| Crystal | Space group | System | Theory | Atomic volume [Å^3/atom] |
|---|---|---|---|---|
| SrCa3S4 | P4/mmm | +0.75% uniaxial strain along [110] | r2SCAN+D3(BJ) | 24.0 |
| sodium magnesium zirconium selenide Na2MgZrSe4 | P2/m, monoclinic | - | MS0 | 23.1 |
| Al4Ge | I4/m | - | TPSS | 16.6 |
| NbW3 intermetallic | P4/mmm, tetragonal | - | MACE-MPA-0 (machine-learned potential) | 16.5 |